Computed values

[LDA] AuCl, sheet: hole effective mass (harmonic mean over directions) = 0.531 m_0